a-HfO₂ with a surface OH coverage of 6.7 per nm², reaction [C4H9S]* + GaMe3 → Me* + [C4H9S]GaMe2 (GaMe3 = trimethylgallium) at a full inhibitor layer of butanethiol (bound by BuSH + OH* → C4H9S* + H2O; 3.3 per nm²), less one molecule per cell,, 1.19 nm² supercell / r2SCAN+rVV10 (remark: not checked against measurements; one patch of a glass that a learned potential made) / reaction energy (from the separated reactants to the separated products): 1.83 eV
TiN(100) (clean surface), reaction RuCpEt(CO)2 → Ru(C5H5)(CO)2* + Et* (RuCpEt(CO)2 = dicarbonyl(cyclopentadienyl)(ethyl)ruthenium) at a full inhibitor layer of acetylacetone (enol) (bound by Hacac → C5H7O2* + ½ H2; 3.4 per nm²), less one molecule per cell,, 1.78 nm² supercell / optB88-vdW//r2SCAN+rVV10 (remark: not checked against measurements; its electronic state is in doubt) / transition-state energy (relative to the separated reactants): 0.50 eV / activation barrier (from the adsorbed state): 1.11 eV / shift of the transition-state energy by the inhibitor (inhibited less uninhibited surface, each at its best site): 0.80 eV
bare copper(111), reaction HfCp(NMe2)3 → C11H22HfN3* + H* (by C-H scission; HfCp(NMe2)3 = (cyclopentadienyl)tris(dimethylamido)hafnium) at a full inhibitor layer of butanoic acid (bound by nPrCOOH → C4H7O2* + ½ H2; 6.1 per nm²), less one molecule per cell,, supercell area 1.48 nm², p_gas = 10 Pa / transition-state theory on r2SCAN+rVV10 (remark: not checked against measurements; a higher saddle may lie on the way; a product has no bond to the surface, and might desorb; an unconfirmed saddle; the inhibitors move aside, over an unknown barrier; with estimated vibrations) / log10 of the reverse rate constant in s⁻¹ (250 °C): -0.3
amorphous SiO2 with 4.1 OH per nm², bis(ethylcyclopentadienyl)ruthenium adsorbed on a full inhibitor layer of (dimethylamino)dimethyl(3,3,3-trifluoropropyl)silane (bound by SiMe2(C2H4CF3)(NMe2) + H* → SiC5H10F3* + C2H7N; 2.1 per nm²), 1.45 nm² cell / HSE06-D3(BJ)//r2SCAN+rVV10 (remark: not checked against measurements; one patch of a glass that a learned potential made; the slab has a lower form) / molecular adsorption energy (negative if bound): -0.73 eV